Calculated properties

Calculations on Cu2CdGeS4 (No. 82) (on the lattice of Cu2ZnGeS4) with PBEsol yield a lowest optical phonon frequency at Γ (imaginary shown as negative) of 56.71 cm-1.
Calculations on Sc2AuAg3 (P4mm) with r2SCAN yield a formation energy from the elements of -0.47 eV atom⁻¹.
Calculations on SrAu2CuGe (No. 44) (on the lattice of SrAu2AgGe) with r2SCAN yield an average nearest-neighbor distance ⟨d_NN⟩ of 2.720 angstrom and an average nearest-neighbor distance at the 4-coordinate Cu site of 2.669 angstrom.
With r2SCAN, we obtain for BaSr3Zn4O8 (Pm) a computed band gap of 2.73 eV.
With MACE-MPA-0 (machine-learned potential), we obtain for Pd4Mo (No. 166) a formation energy from the elements of 0.04 eV atom⁻¹.
With PET-OMat-S (machine-learned potential), we obtain for Ba2CrSbO6 (No. 225) (+1.5% biaxial strain in the (111) plane, other dimensions held) (remark: without LO-TO splitting) a highest Γ-point phonon frequency of 682 cm-1.
Calculations on Li2MgCdN2 (No. 160) with PBEsol yield an electron band mass of 0.11 m_e.
With PET-OMat-S (machine-learned potential), we obtain for Ta2NbCN2 (No. 6) (+3% shear strain between [100] and [010]) (remark: without LO-TO splitting) a highest Γ-point phonon frequency of 710 cm-1.
Calculations on B4N3P (No. 8) with GFN1-xTB (tight binding) (remark: without LO-TO splitting) yield a highest Γ-point phonon frequency of 1042 cm-1.
With PBEsol+DMFT, we obtain for NbNS (Immm) a computed band gap of 0.00 eV.
Calculations on In3BP4 (Amm2) with r2SCAN yield an electron band mass of 0.11 m_e.
Calculations on Cu2CdSiS2Se2 (No. 42) (at 1 GPa) with SevenNet-l3i5 (machine-learned potential) yield a volume of 21.0 Å³/atom.
Calculations on Cd3HgZn3Se7 (R3m) with Stillinger-Weber (force field) yield a volume of 25.5 Å³/atom.
With rigid-ion Morse (force field), we obtain for CaMnSi2O6 (No. 148) (-3% uniaxial strain along [11-20]) an E_strained − E_unstrained of 4.487 meV atom⁻¹ and a σ (uniaxial, tension positive) of -3.797 GPa.
Calculations on Li6NCl3 (No. 164) with HSE06 yield a cell length a of 3.615 angstrom, a lattice parameter c of 12.46 angstrom, a density ρ of 1.907 g/cc and an average nearest-neighbor distance ⟨d_NN⟩ of 2.257 angstrom.
Calculations on HfTa2Nb3C6 (No. 99) with HSE06 yield a density of states within about 0.4 eV of the Fermi energy of 0.279 states/eV per atom.